Computed values

With r2SCAN meta-GGA, we obtain for ordered Na0.5Li1.5CuSn (I-42d) a B0 of 52 GPa.

Calculations on silicon diphosphide (SiP2) (Pnma) with HSE06 hybrid DFT yield a calculated VBM–CBM gap of 0.92 eV. Measurements on SiP2 (phase not stated) find a band gap of 2.0 eV.

With HSE06 hybrid DFT, we obtain for PtS (P42/m) (temperature: 300) a phonon thermal conductivity along c at 300 K from Boltzmann transport calculations with the HSE06 hybrid functional of 38.99 W/(m·K).

With derived from Boltzmann transport at a constant relaxation time (r2SCAN's bands fitted to HSE06's, with spin-orbit coupling), and from Boltzmann transport with scattering in proportion to the density of states (r2SCAN's bands fitted to HSE06's, with spin-orbit coupling), we obtain for GeAs3 (R-3m) (temperature: 300, bands: hse06) an intrinsic (undoped) Seebeck coefficient S at 300 K (consensus of both models) of 0.0 uV/K.

Calculations on LuTiTaO6 (P21/c) with the Bethe-Salpeter equation (on r2SCAN's bands) yield a BSE binding energy of the lowest singlet exciton of 1.020 eV, an energy offset ΔE of the lowest optically bright exciton from the lowest singlet state of 415 meV and an E(first non-dark singlet) − E(S1) of 0.000 meV.

Calculations on ordered Ga0.5Al0.5F3 (Imma) with HSE06 hybrid DFT yield a κph(300 K) along a from HSE06 Boltzmann transport calculations of 8.88 W/(m·K), a HSE06 phonon thermal conductivity in the b direction at 300 K from Boltzmann transport theory of 9.31 W/(m·K), a phonon thermal conductivity along c at 300 K from Boltzmann transport calculations with the HSE06 hybrid functional of 8.09 W/(m·K), a phonon mean free path at 50% cumulative lattice thermal conductivity at 300 K (BTE, HSE06) of 35.0 nm, an average isotopically pure lattice thermal conductivity at 300 K (BTE, HSE06) of 8.79 W/(m·K) and a four-phonon scattering fraction for heat-carrying phonons at 300 K (BTE, HSE06) of 6.2 %.

With r2SCAN+U, we obtain for WMoO3 (R3c) an atomic volume of 12.0 Å³ per atom.

Calculations on Ti4VN5 (I4/m) with r2SCAN meta-GGA yield a ΔEf of -1.83 eV per atom.

With Boltzmann equation in r2SCAN+rVV10, we obtain for CuIn3Se5 (P1) a wave-like tunneling fraction of the lattice thermal conductivity at 300 K from the Boltzmann transport equation with r2SCAN of 3.00 %, a max-to-min anisotropy ratio of the phonon thermal conductivity at 300 K from r²SCAN BTE calculations of 1.20, a lowest directional κL at 300 K (r2SCAN, phonon BTE) of 3.00 W/(m·K), a r2SCAN Boltzmann-equation mean phonon linewidth relative to frequency at 300 K of 1.90 % and a directionally averaged lattice thermal conductivity κL at 300 K from the r2SCAN phonon BTE of 3.26 W/(m·K).

Calculations on BP3O6N2 (C2) with r2SCAN, static, by perturbation theory yield a largest static nonlinear optical coefficient d for parallel polarisations of 1.73 pm/V and a powder average of the second-order non-linear coefficient d at zero frequency of 1.18 pm/V.

With PBE0, of the electrons alone, at long wavelengths, we obtain for LaZrSbO6 (P312) a linear birefringence of 0.120 and a n of 1.907.

With r2SCAN meta-GGA, we obtain for Cu2ZnGaSi2P3S3 (P31) an atomic volume of 18.4 Å³ per atom.